Calculated properties

r2SCAN molecular dynamics predicts that a recoil event initiated on the hafnium sublattice of HfO$_2$ (baddeleyite structure, monoclinic, a < b < c, β = 99°, O coordination 7, 192 atoms at 0 K, recoil vector about 3° from [001], angle to nearest bond 31°, passing the O atom 1.8 Å ahead at a distance of 1.1 Å, individual MD run with 39.1 eV given to the struck atom) has a number of Hf lattice sites left unoccupied of 1, a number of O lattice sites left unoccupied of 0.00, a final count of defect atoms (interstitials + shifted atoms + antisites) of 1, a N$_{repl}$ (same-species replacements) of 0.00 and a final PKA distance d$_{final}$ from its starting site of 3.3 Å.